Calculated properties

Crystal, System, Functional, Remark, Result
gas-phase abstraction Cu(P(CH3)3)Cp + CH3 → Cu(P(CH2)(CH3)2)Cp + CH4, -, PBE0-D3(BJ)//ωB97X-D3(BJ), the same calculation in ωB97M-V missed its lab check on activation energies, doublet TS enthalpy relative to isolated reactants (T = 298 K) 34.1 kJ mol⁻¹
the gas-phase reaction Hf(MeCp)2(CH3)2 + Si(OH)(CH3)(OSiH3)2 → Hf(OSi(CH3)(OSiH3)2)(MeCp)2(CH3) + CH4, second reactant: a molecular model of a silanol beside a methyl; surface modeled: a low-k organosilicate, r²SCAN-D4//ωB97X-D3(BJ), not checked against measurements, singlet TS enthalpy relative to isolated reactants (T = 298 K) -3.0 kJ mol⁻¹
bimolecular oxidative-addition reaction between Rh(CH2CHCH2)(CO)(g) and SiH2Cl2(g) producing Rh(CH2CHCH2)(SiH2Cl)Cl(CO)(g), -, CCSD(T)//ωB97X-D3(BJ), "the same calculation in ωB97M-V missed its lab check on activation energies; part of the path wasn't followed, so the barrier may be higher; a lower saddle may exist; its basis overbinds saddles with such heavy atoms, so the barrier is probably too low", singlet TS enthalpy relative to isolated reactants (T = 298 K) -58.6 kJ mol⁻¹
gas-phase reaction Si(CH3)4 + CH3OH → Si(CH3)3(OCH3) + CH4, -, PBE0-D3(BJ)//ωB97X-D3(BJ), the same calculation in ωB97M-V missed its lab check on activation energies, singlet TS enthalpy relative to isolated reactants (T = 298 K) 182.4 kJ mol⁻¹